OFR2 gives v_{Ta}⁰ in TaV2Ru (space group F-43m, no. 216) (relative to the pure elements, supercell of 32 atoms) (remark: doubtful: it includes the strain energy of another functional's geometry) a defect formation enthalpy ΔHf of 3.64 eV.
r2SCAN+SOC gives a (010)-oriented surface of Nb2C (space group Pnma, no. 62) (d_slab = 9.2 Å) (remark: doubtful: it includes the strain energy of another functional's geometry) a specific surface energy of 3.20 J/m2.
PBEsol predicts that a (311)-oriented surface of L12 NbRh3 (d_slab = 7.0 Å) has a density of states within about 0.2 eV of the Fermi energy of 1.072 states/eV per atom.
PBEsol predicts that a (100)-oriented surface of Rh3Sn4 (space group C2/m, no. 12) (d_slab = 18.8 Å) has a vacuum work function of 4.29 eV.
TM gives a neutral Pd vacancy in YPdGa2Al4 (space group P4/mmm) (32-atom cell) a density of states within about 0.4 eV of the Fermi energy of 0.253 states/eV per atom.
HSE06 predicts that a (10-10) slab of Mg3Ir2PdIn3 (~13 Å thick, indexed on the ordered crystal's axes, outermost In replaced by Al) has a calculated band gap of 0.00 eV.
r2SCAN predicts that Ta3NbP4 (space group Cm) has an average nearest-neighbor distance around Ta (CN = 7) of 2.618 Å and an average nearest-neighbor distance around Nb (CN = 7) of 2.620 Å.
PET-OMat-S (machine-learned potential) gives ZrSe (space group P63/mmc, no. 194) a modulus of rigidity (Hill average) of 85.76 GPa, an E_VRH of 208.5 GPa, an elastic stiffness c11 of 203.1 GPa, an elastic stiffness c12 of 75.03 GPa, an elastic stiffness c13 of 74.39 GPa and an elastic stiffness c33 of 251.8 GPa.
HSE12 predicts that the (100) surface of Ti5Cu (space group Cmmm) (8.0 Å film) (remark: doubtful: it includes the strain energy of another functional's geometry) has a specific surface energy of 1.87 J/m2.
SevenNet-0 (machine-learned potential) predicts that V_{Ni}⁰ (site 1 of 2) in WCoNi2 (space group I-4m2, no. 119) (relative to the pure elements, supercell of 32 atoms) has a defect formation enthalpy ΔHf of 1.79 eV.
HSE06 gives a (101)-oriented surface of KTlSe2 (space group I4/mcm, no. 140) (d_slab = 13.2 Å) a calculated band gap of 2.11 eV.
PBEsol gives the (11-20) surface of BaYZn2Ge2 (space group P-3m1) (6.4 Å film) a vacuum work function of 3.68 eV.
HSE06 predicts that a (110) film of Ga2NP (about 9 Å thick (on the ordered crystal's own axes)) has a CBM depth below vacuum of 3.55 eV.
HSE06 predicts that ordered Sn0.5Ge0.1Si0.4 (space group Cm, no. 8) has a calculated largest gap near EF of 0.845 eV and a calculated E_gap (HOMO-LUMO) of 0.845 eV.
HSE06 gives vanadium substituting for aluminum in zinc blende AlSb (substituted fraction x = 1/16) a ΔE_sub of 0.80 eV.
HSE06 predicts that Te_{i}⁰ in ordered Cd0.5Hg0.25Zn0.25Te (space group P-42m, no. 111) (32-atom host supercell) (remark: doubtful) has a calculated largest gap near EF of 0.968 eV and a calculated E_gap (HOMO-LUMO) of 0.968 eV.